compound	space group	system	theory	calculated energy gap [eV]
tetragonal Mn8Si	I4/mmm	-	HSE06	0.00
Nb2VW	Fm-3m	(110) surface, 9.0 Å film	HSE12s+SOC	0.00